low-density non-crystalline InGaZnO₄ (mass density 5.53 g/cm³), O atom (bonded to 1 In and 2 Ga; to 1 In and 3 Ga without the defect; 3.32 Å from the defect) at an O vacancy (charge +2; the missing O was bonded to 2 Ga and 1 Zn; nearest metals Ga at 1.8 Å, Zn at 2.0 Å, Ga at 2.1 Å, Ga at 3.3 Å and Ga at 3.7 Å) | LAK on r2SCAN geometries (remark: such values missed their lab check; a learned potential made the glass) | nuclear quadrupole coupling constant C_Q of ¹⁷O 5.25 MHz